First-principles data

ErNi3Al9 (space group R32) | DFT-r2SCAN | mean Bader basin volume (Er) 15.8 Å³ | mean Bader basin volume (Ni) 29.5 Å³ | mean Bader basin volume (Al) 10.9 Å³